MnZnMgF6 [P-31c, No. 163] was studied in r2SCAN+U, where its mean Bader charge (Mg) equals 1.79 e, its mean Bader charge (Zn) equals 1.51 e, its mean Bader charge (Mn) equals 1.68 e and its mean Bader charge (F) equals -0.83 e.
Within r2SCAN+rVV10, HfTlPS5 [P-1, No. 2] is found to have an elastic constant (C11) of 29.4 GPa, an elastic constant (C12) of 9.9 GPa, an elastic constant (C13) of 9.7 GPa, an elastic constant (C22) of 59.7 GPa, an elastic constant (C23) of 11.5 GPa and an elastic constant (C33) of 44.5 GPa.
Au2AgF8 [P-1, No. 2] was studied in r2SCAN+rVV10, where its Neel temperature equals 2.9 K, its mean field temperature equals 4.8 K, its Curie Weiss temperature equals -2.1 K, its magnon bandwidth equals 3.8 meV, its fastest magnon speed equals 1.4 km/s and its slowest magnon speed equals 0.18 km/s.
Within r2SCAN shifted to the HSE06 gap, PbGeB2O6 [R-3, No. 148] is found to have an onset of direct absorption at 1 per μm of 6.04 eV, a calculated onset above band gap of 0.59 eV, an onset of direct absorption at 10 per μm of 6.04 eV, a direct absorption at 589 nm of 0.00 per μm and an efficiency of an ideal solar cell 0.5 μm thick by direct absorption of 0.0 %.
Within r2SCAN+rVV10, SrPdPtBi2 [P21/m] is found to have a states at the Fermi level of 0.43 per eV per atom.
Within r²SCAN, Pt4PdMo [C2/m, No. 12] is found to have a states at Fermi level with spin-orbit coupling of 1.04 per eV per atom.
Within r²SCAN, CsNF6 [R-3m, No. 166] is found to have an electron density of states mass of 1.9 m_e, an effective density of conduction states at 300 K of 6.6e+19 per cm³, a distance to the next conduction band of 3.76 eV, a hole mass of 9.5 m_e, a hole density of states mass of 15 m_e and an effective density of valence states at 300 K of 1.5e+21 per cm³.
Within r²SCAN, La2Ru3RhGe4 [P-4m2] is found to have a states at the Fermi level of 0.41 per eV per atom.
FeMoP [P-62m, No. 189] was studied in r²SCAN, where its electrons per atom (filled shells, Mo 4d) equals 5.5, its band centre from the Fermi level (filled shells, Mo 4d) equals -3.05 eV, its electrons per atom (filled shells, Fe 3d) equals 6.9, its band centre from the Fermi level (filled shells, Fe 3d) equals -2.36 eV, its electrons per atom (filled shells, P 3p) equals 3.5 and its band centre from the Fermi level (filled shells, P 3p) equals -5.65 eV.
Within r2SCAN+rVV10, LaMnInTe3 [Pnma] is found to have a sizes of spin moments (with spin-orbit coupling, Mn) of 4.23 μB.
Within r2SCAN+rVV10, NaLiPbBr4 [Imma] is found to have a volume of 30.0 Å³/atom.
Within r²SCAN, RhFe3Sb8 [P2/m, No. 10] is found to have a states at the Fermi level of 0.28 per eV per atom.